First-principles data

CsCl-type ruthenium monosilicide [Pm3̄m, cubic]; a learned potential, on slabs that it relaxed and DFT didn't; Wulff-averaged surface energy from slabs optimized by a machine learning interatomic potential without DFT relaxation 2.16 J m-2; surface area share of the dominant form in the equilibrium morphology (slabs relaxed by ML potential, not DFT) 91 %; flatness of the Wulff construction from slabs optimized with a machine-learned interatomic potential and not with DFT 1; elongation of the Wulff polyhedron based on surface slabs relaxed by a machine-learned force field instead of DFT 1; sphericity Ψ of the Wulff construction from slabs optimized with a machine-learned interatomic potential and not with DFT 0.93